(H3C)3Si-OCOF fragmentation with release of CO2 was studied in OrbMol (a learned potential, on PBE0 structures), where its ΔE‡ equals 1.133 eV and its energy of reaction equals -0.802 eV.